formula, space group, system, theory, result
rhombohedral ZnPt3CaSr, R3m, at 20 GPa, GGA-PBEsol, min. optical phonon freq. at Γ (imag. as negative) 83.02 1/cm
SrNiZnGe2, I4mm, -, GGA-PBEsol, min. optical phonon freq. at Γ (imag. as negative) 80.18 1/cm; phonon-limited basal-plane resistivity at 300 K 21.18 μΩ cm; phonon-limited resistivity along the c axis at 300 K 27.64 μΩ cm; λ 0.539; mean free path of electrons at 300 K 6.173 nm